1. Pd8ZnSb2 (C2/m): r2SCAN mean Bader effective charge QB of Pd -0.23 e, mean Bader effective charge QB of Zn 0.50 e, mean Bader effective charge QB of Sb 0.65 e
2. NbNi7As2 (I4/mmm, tetragonal): r2SCAN mean Bader effective charge QB of Nb 1.27 e, mean Bader effective charge QB of Ni -0.10 e, mean Bader effective charge QB of As -0.29 e
3. Cr3C2 (R-3c, rhombohedral): r2SCAN mean Bader effective charge QB of Cr 1.07 e, mean Bader effective charge QB of C -1.61 e
4. CePt2Sn2 (P4/nmm, tetragonal): r2SCAN mean Bader effective charge QB of Ce 1.63 e, mean Bader effective charge QB of Pt -1.33 e, mean Bader effective charge QB of Sn 0.51 e
5. BaPt2SnSb (P2_1/m, monoclinic): r2SCAN mean Bader effective charge QB of Ba 1.32 e, mean Bader effective charge QB of Pt -1.08 e, mean Bader effective charge QB of Sn 0.57 e, mean Bader effective charge QB of Sb 0.27 e
6. Y2Rh2In3 (C2/m): r2SCAN mean Bader effective charge QB of Y 1.65 e, mean Bader effective charge QB of Rh -1.45 e, mean Bader effective charge QB of In -0.13 e
7. La2IrIn (Cmcm, orthorhombic): r2SCAN mean Bader effective charge QB of La 1.31 e, mean Bader effective charge QB of Ir -1.88 e, mean Bader effective charge QB of In -0.75 e
8. ScNbNi4Al2 (P4/mmm, tetragonal): r2SCAN mean Bader effective charge QB of Sc 1.53 e, mean Bader effective charge QB of Nb 1.14 e, mean Bader effective charge QB of Ni -1.32 e, mean Bader effective charge QB of Al 1.31 e
9. Sr2MgAu (R3m, rhombohedral): r2SCAN mean Bader effective charge QB of Sr 0.97 e, mean Bader effective charge QB of Mg 0.94 e, mean Bader effective charge QB of Au -2.88 e
10. Ca7Pd2Au2 (Imm2, orthorhombic): r2SCAN mean Bader effective charge QB of Ca 1.28 e, mean Bader effective charge QB of Pd -2.42 e, mean Bader effective charge QB of Au -2.05 e
11. Ce2SiO4Te (Pbcm, orthorhombic): r2SCAN+U mean Bader effective charge QB of Ce 2.09 e, mean Bader effective charge QB of Si 3.29 e, mean Bader effective charge QB of O -1.58 e, mean Bader effective charge QB of Te -1.15 e
12. Y2NiAg (Amm2, orthorhombic): r2SCAN mean Bader effective charge QB of Y 1.54 e, mean Bader effective charge QB of Ni -1.53 e, mean Bader effective charge QB of Ag -1.56 e
13. Pt7Zn (Fm-3m): r2SCAN mean Bader effective charge QB of Pt -0.12 e, mean Bader effective charge QB of Zn 0.83 e
14. MgRhAl3 (Pnma, orthorhombic): r2SCAN mean Bader effective charge QB of Mg 1.52 e, mean Bader effective charge QB of Rh -4.23 e, mean Bader effective charge QB of Al 0.90 e
15. ZrZnSb2 (P4/mmm, tetragonal): r2SCAN mean Bader effective charge QB of Zr 1.35 e, mean Bader effective charge QB of Zn 0.07 e, mean Bader effective charge QB of Sb -0.71 e
16. Tc2O3Cl4 (C2/m, monoclinic): r2SCAN+rVV10 mean Bader effective charge QB of Tc 2.15 e, mean Bader effective charge QB of O -0.88 e, mean Bader effective charge QB of Cl -0.42 e